DFT results

rutile GeO₂ (P42/mnm) with Hf/(Hf+Ge) = 6.25% (2.2×10²¹ cm⁻³), periodically doped with neutral impurities, r2SCAN cell parameters from before doping, excluding SOC by TASK on r2SCAN geometries (remark: not checked against measurements) → mean E − E_VBM of the Hf d level in the CB 6.62 eV, E_min − E_VBM for the Hf d level in the conduction band 5.51 eV, Hf d-level top in the CB (relative to VBM) 7.78 eV, fractional occupancy f of the Hf d resonance in the conduction band 0.0 %, Hf weight (Hf d level in CB) 51 %